* RhAl3 [Pm-3m]: GGA-PBE (remark: without LO-TO splitting) top zone-centre optical mode 356 cm⁻¹